First-principles data

We ran r2SCAN on CSiZr3 (space group Cmcm) and found that its r2SCAN electron-phonon resistivity at room temperature in the lowest-resistivity direction, including any SOC correction is 18.52 micro-ohm cm. When GeS2Sc3 (space group Immm) is calculated with r2SCAN, the r2SCAN electron-phonon resistivity at room temperature in the lowest-resistivity direction, including any SOC correction is 16.96 micro-ohm cm.